| Formula | Symmetry | System | Functional | Result |
|---|---|---|---|---|
| KBBF (Be2KBO3F2) | - | Ge_{B} center, 1 in 4 | mBJ | M_tot per cell 1 μB; highest spin moment of any atom 0.503 μB |
| MnP-type PdGe | Pnma | (100) surface, 11.4 Å film | DFT (PBEsol) | γ_surf 1.58 J/m2 |